First-principles data

compound	space group	theory	calculated band gap [eV]
Be3Al2Si3As8	P-4, No. 81	HSE	1.49